Simulation summary

amorphous InGaZnO4 quenched at 270 K/ps, Ga atom (bonded to 5 O; 3.58 Å from the defect) at an O vacancy holding two H (charge +2; as one H on metal and a hydroxyl; the missing O was bonded to 2 In and 2 Zn; nearest metals Zn at 1.7 Å, Zn at 1.9 Å, In at 2.9 Å, In at 3.4 Å and Ga at 3.5 Å)
functional: LAK on r2SCAN geometries
remark: such values missed their lab check; a learned potential made the glass; includes a lasting rearrangement of the glass
⁷¹Ga quadrupole coupling constant (C_Q): 22.7 MHz

amorphous Ga2O3, Ga atom (bonded to 5 O; to 4 O without the defect; 2.97 Å from the defect) at interstitial H (charge -1; as a hydroxyl; nearest metals Ga at 2.5 Å, Ga at 2.5 Å, Ga at 2.8 Å, Ga at 3.0 Å and Ga at 3.0 Å)
functional: HSE06 on r2SCAN geometries
remark: such values missed their lab check; a learned potential made the glass; metals trap two of the electrons, and in HSE06 such forms are almost never as stable as charge +1; includes a lasting rearrangement of the glass; the sign means little, as η is near 1
⁷¹Ga quadrupole coupling constant (C_Q): -18.6 MHz